Calculated properties

Within HSE, polar orthorhombic (Pca21) HfO2 with Mg on 6.25% of the cation sites and Ta on 12.5% of the cation sites (stress-free, one quasi-random Hf26Ta4Mg2O64 cell, single domain, axis 1 the long one and 3 along the polarization as counted from fluorite) (remark: not checked against measurements) is found to have a piezoelectric constant d33 of -1.9 pm/V, a piezoelectric constant d31 of -7.0 pm/V, a piezoelectric constant d32 of -1.2 pm/V, a piezoelectric constant d15 of -5.0 pm/V, a piezoelectric constant d24 of 5.4 pm/V and a piezoelectric constant d33,f of a clamped film (along c) of -3.70 pm/V. gaseous SnCl4(PH3) (name: tetrachloro(phosphine)tin) was studied in ωB97X-D3(BJ), where its zero-point energy equals 0.877 eV. Within r2SCAN+rVV10, one CO molecule in amorphous Si₃₆N₂₂C₂₈H₅₄ (SiCN:H, [H] = 39 at.%) (at one cell's bottleneck, centred 2 Å from the nearest atom of the undisturbed glass, closest contact C to H 2.14 Å) (remark: not checked against measurements; the glass is a bond-switching model; for the intact gas, which may also react with the glass) is found to have a barrier to permeation (highest point of the easiest path through the glass, relative to the free gas) of 0.32 eV, a barrier to diffusion (highest point of the easiest path through the glass, relative to the lowest site) of 0.54 eV and a zero-point correction to the barrier to permeation of 0.04 eV. Within PBE0-D3(BJ)//ωB97X-D3(BJ), gaseous AlMe3(C2H4) (name: (ethylene)trimethylaluminium) (remark: not checked against measurements) is found to have a vertical ionization energy of 9.03 eV, an adiabatic ionization energy of 8.19 eV, an adiabatic electron affinity of 0.70 eV and an anion vertical detachment energy of 2.02 eV. Within LAK ΔSCF on r2SCAN geometries, a Ga atom (with a share of the trapped electrons; neighbours O at 1.87, 1.87 and 1.88 Å; nearest metal Ga at 2.38 Å; 4.71 Å from the defect) at interstitial H (charge -1; as a hydroxyl; nearest metals Ga at 2.4 Å, Ga at 2.4 Å, Ga at 2.8 Å, Ga at 3.0 Å and Ga at 3.3 Å) in non-crystalline Ga₂O₃ (remark: not checked against measurements; a learned potential made the glass; metals trap two of the electrons, and in HSE06 such forms are almost never as stable as charge +1; includes a lasting rearrangement of the glass; without the cell's charged background, about 0.2 eV higher per unit of positive charge) is found to have a core-level Ga 2p binding-energy shift (relative to its element's mean in the defect-free film) of -0.68 eV. An O atom (bonded to 1 In and 2 Ga at 1.84 to 2.21 Å) in a-InGaZnO (In:Ga:Zn = 1:4:1) (defect-free, quenched sample 1) was studied in HSE06 on r2SCAN geometries (remark: such values missed their lab check; a learned potential made the glass), where its quadrupole coupling C_Q of ¹⁷O equals 6.03 MHz. AlB2-type niobium diboride (P6/mmm, no. 191) was studied in r2SCAN + spin-orbit coupling + Boltzmann transport (remark: the same calculation in r2SCAN missed its lab check), where its electron mean free path at 295 K, as ρλ over the phonon-limited resistivity (along a) equals 6.19 nm, its electron mean free path at 295 K, as ρλ over the phonon-limited resistivity (along c) equals 6.04 nm, its current-weighted electron mean free path at 295 K (along a) equals 6.82 nm and its current-weighted electron mean free path at 295 K (along c) equals 6.68 nm. Within LAK on r2SCAN geometries, a Ga atom (bonded to 4 O; 3.75 Å from the defect) at interstitial H (charge -1; as H on metal; nearest metals Ga at 1.6 Å, Ga at 2.5 Å, Zn at 2.8 Å, Zn at 2.9 Å and Zn at 3.4 Å) in a-InGaZnO (In:Ga:Zn = 1:3:2) (remark: such values missed their lab check; a learned potential made the glass; usually not the lowest form at this charge; includes a lasting rearrangement of the glass) is found to have a quadrupole coupling C_Q of ⁷¹Ga of -19.4 MHz. a Si dangling bond (backed by three O) with added Cl near the interface of SiO2 on Si(001) (3.1 Å into the amorphous SiO2 from interface 1) was studied in r²SCAN (remark: one site in one model; the site was built around H, so may be tight; a lower structure may be missing; not checked against measurements), where its binding energy (positive if bound) relative to a free Cl atom (charge 0 before and after) equals 5.10 eV, its binding energy (positive if bound) relative to a free Cl atom (Fermi level at the VBM of Si) equals 5.10 eV, its binding energy (positive if bound) relative to a free Cl atom (Fermi level at mid-gap of Si) equals 5.10 eV and its binding energy (positive if bound) relative to a free Cl atom (Fermi level at the CBM of Si) equals 5.10 eV. t-Hf₀.₅Zr₀.₅O₂:Sb (P42/nmc) with 12.5% Sb on the cation sublattice and 3.12% charge-compensating V_O on the O sublattice (stress-free, one quasi-random Hf14Zr14Sb4O62 cell) was studied in r²SCAN (remark: the same calculation in r2SCAN+rVV10 missed its lab check; the tetragonal cell is distorted, and is tetragonal only on average), where its mean static permittivity (at fixed strain) equals 32.7, its lowest principal static permittivity (at fixed strain) equals 23.6, its middle principal static permittivity (at fixed strain) equals 35.2 and its highest principal static permittivity (at fixed strain) equals 39.4. Within LAK on r2SCAN geometries, an O atom (bonded to 1 In, 1 Ga and 1 Zn; 3.44 Å from the defect) at an O vacancy holding one H (charge +1; as H on metal; the missing O was bonded to 1 Ga and 3 Zn; nearest metals Ga at 1.7 Å, Zn at 1.9 Å, Zn at 2.5 Å, Zn at 2.6 Å and Zn at 3.2 Å) in amorphous In-Ga-Zn oxide (In:Ga:Zn = 1:1:4) (remark: such values missed their lab check; a learned potential made the glass; includes a lasting rearrangement of the glass; the sign means little, as η is near 1) is found to have a quadrupole coupling C_Q of ¹⁷O of 4.12 MHz. Within r2SCAN+rVV10, the Ru interstitial in As1 Ge1 Se1 (Pnna, no. 52) (remark: the spin is unsure; a lower state may be missing) is found to have a local moment on the Ru atom (charge -1, in its PAW sphere) of 0.28 μB and a local moment on the Ru atom (charge -3, in its PAW sphere) of 0.17 μB. Y substituting for Hf paired with an O vacancy at the 180° domain wall on (100) in polar orthorhombic (Pca2₁) Hf₀.₅Zr₀.₅O₂ (with the tetragonal pattern kept and the polar layers in register, cations ordered in planes that alternate along c, charge +1, defect at (0, 0, 0) and (0.25, -0.25, -0.25) of the non-polar parent's cell, 3-fold O site, one defect per 51 Å² of wall) was studied in r2SCAN+rVV10, where its shortest bond of Y (at its best place at the wall) equals 2.17 Å, its Bader charge of Y (at its best place at the wall) equals 2.24 e, its shortest bond of Y (in its preferred domain) equals 2.19 Å and its Bader charge of Y (in its preferred domain) equals 2.22 e. The reaction [C4H12NSi]H* + MoCl5 → [C4H12NSi]MoCl4* + HCl at a full inhibitor layer of bis(dimethylamino)dimethylsilane (bound by SiMe2(NMe2)2 + 2 H* → SiC4H13N* + C2H7N; 2.0 per nm²) on amorphous WO₃ with 4.1 OH/nm² (model of the native oxide on W) (1.46 nm² cell) was studied in HSE06-D3(BJ)//r2SCAN+rVV10 (remark: not checked against measurements; a product has no bond to the surface, and might desorb; one patch of a glass that a learned potential made; other bonds change too; the reference layer relaxed to a lower form), where its reaction energy (from the separated reactants to the adsorbed products) equals -1.32 eV and its reaction energy (from the separated reactants to the separated products) equals -0.92 eV. Within LDA, anatase-type TiO₂ doped with 1 Ti-site W and 2 O-site N per 8 formula units (lowest arrangement found, stress-free) (remark: the same calculation in r2SCAN+rVV10 missed its lab check; these methods wrongly put other TiO2 phases below rutile) is found to have an energy relative to the rutile phase of -44.9 meV per formula unit. Within rev-vdW-DF2, the decomposition of surface-bound SiClCH₃ to surface-bound CH₃ and SiCl on silicon-terminated NbSi₂(10-12) (remark: this method missed its lab check; the surface itself rearranges) is found to have an activation barrier from the adsorbed reactant of 0.84 eV. Within transition-state theory on r2SCAN+rVV10, the reaction MoO2Cl2 → MoO2Cl* + Cl* at a full inhibitor layer of bis(dimethylamino)dimethylsilane (bound by SiMe2(NMe2)2 → SiC4H12N* + C2H6N*; 1.1 per nm²) on bare TiN(100) surface (1.78 nm² cell, gas at 10 Pa) (remark: not checked against measurements; from a constrained structure, not a true saddle; the product can fall back, so it assumes a further step that takes 1 s; with estimated vibrations) is found to have a log10 of the net rate per site in s⁻¹, ignoring competing reactions (250 °C) of 1.0, a log10 of the net rate per site in s⁻¹, ignoring competing reactions (400 °C) of 1.0 and a log10 of the net rate per site in s⁻¹, ignoring competing reactions (550 °C) of 1.0. Within rev-vdW-DF2, the reaction SiF3N(CH3)2* → SiF2N(CH3)2* + F* on Si-terminated hexagonal MoSi2(10-11) is found to have a Si-F distance in the transition state (breaking bond) of 1.96 Å, a magnitude of the transition state's imaginary frequency (rigid slab) of 150 cm-1, a net Bader charge on the adsorbate in the transition state of -0.91 e and a zero-point correction to the forward barrier of -0.01 eV. Within r2SCAN on r2SCAN+rVV10 geometries, a freestanding Hf₀.₅Zr₀.₅O₂ membrane with (100) faces and 8 cation layers, derived from the tetragonal P42/nmc polymorph (indexed on a 3.6 × 3.6 × 5.2 Å cell, Hf and Zr in alternate planes, at -3% biaxial strain, bare) (remark: not checked against measurements; the film left that phase as it relaxed, and what it became depends on the search) is found to have an excess energy per surface area (mean of both faces, relative to the equally strained crystal) of 1.364 J/m², an energy relative to the bulk monoclinic (P21/c) phase without strain of 515.1 meV per cation and a magnitude of the difference between its faces' vacuum levels of 0.19 eV. Within ωB97M-V/SMD//B3LYP-D4, F⁻-induced Ge–Si bond scission in the SiGe model cluster Ge(SiH₃)F₂-SiH₃ in water (3 further explicit waters, etchant at 1 mol/L, associative path) (remark: this method missed its lab check) is found to have an electronic energy of the third intermediate relative to the separated reactants (with the bond broken and a new group on the center) of 63.4 kJ/mol, an electronic energy of the fourth transition state relative to the separated reactants (H transfer) of 67.9 kJ/mol and an electronic energy of the product complex relative to the separated reactants of -95.4 kJ/mol. the gas-phase dissociation BH(NMe3)⁺ → B(NMe3) + H⁺ was studied in ωB97M-V//ωB97X-D3(BJ) (remark: not checked against measurements), where its dissociation energy at 0 K equals 11.44 eV. Ta(CH₃)Cl adsorbed on the (10-12) facet of TaSi₂ with Si as the terminating layer was studied in rev-vdW-DF2, where its Ta-Cl bond length within the adsorbate equals 2.32 Å. The reaction Ru(EtCp)(dmpd) → C14H19Ru* + H* (by C-H scission; Ru(EtCp)(dmpd) = (2,4-dimethylpentadienyl)(ethylcyclopentadienyl)ruthenium) on bare W(110) slab (1.13 nm² cell, gas at 10 Pa) was studied in transition-state theory on optB88-vdW//r2SCAN+rVV10 (remark: r2SCAN+rVV10 missed its lab check on sticking probabilities; crowded by its periodic images; from a constrained structure, not a true saddle; the adsorbed molecule has a nearly broken bond; with estimated vibrations), where its log10 of the rate constant of the reaction from the adsorbed state in s⁻¹ (250 °C) equals -5.1. Within B3LYP-D4/C-PCM, the fourth transition state in the aqueous cleavage of the Si-O bond of SiF3-OPO(OH)2 (a cluster model of phosphosilicate glass) by HF2⁻ (3 further explicit waters, etchant at 1 mol/L, associative path; at this point: Si-O breaks and H transfer) is found to have a Si-O distance (bond to the leaving group) of 1.711 Å and a magnitude of the imaginary frequency of 91 cm-1.